Calculated properties

Crystal; Symmetry; System; Method; Remark; Mean carrier speed at the Fermi energy [10⁵ m/s]
NZr; P63/mmc; ε_biax = +2.25% in the (10-10) plane; rev-vdW-DF2; doubtful; 4.465